DD-PBE0 on HSE06 geometries predicts that Tc on Al's site in alpha-Al2O3 (space group R-3c) (charge +3, spin 1/2, about C1 symmetry, nucleus: Al with 6 O at 1.84 to 1.95 Å, 3.35 Å from the atom with the most spin) (remark: the sign means little, as η is near 1) has an aluminum-27 nuclear quadrupole coupling eQV_zz/h of -2.98 MHz.
HSE06 gives the Li-Ga pair (Li_Al–Ga_Al) in aluminum nitride (charge 0, spin 1, about Cs symmetry, nucleus: Al with 4 N at 1.87 to 1.92 Å, 1.92 Å from the atom with the most spin) an aluminum-27 nuclear quadrupole coupling eQV_zz/h of 6.29 MHz, an asymmetry parameter of the electric-field-gradient (EFG) tensor of 0.35, a N↑ − N↓ in the atom's Voronoi cell of 0.000 electrons, a s-projected spin magnetization within the atom's PAW sphere of -0.003 electrons, a local p-channel spin population (PAW-sphere projection) of -0.005 electrons and a d-projected spin magnetization within the atom's PAW sphere of 0.004 electrons.